r²SCAN run on m-zirconia, substitutional Ga on the Zr site (GaZr), μ_tot(q = +2) = 3 μB, μ_tot(q = +1) = 2 μB (remark: the same atoms are lower as another defect; one charge would lose its carrier to a band; the host itself traps this carrier about as well; this method missed its lab check) finished: double donor level (+1/+2) above Ev = -0.28 eV, double donor level (+1/+2) below Ec = 4.43 eV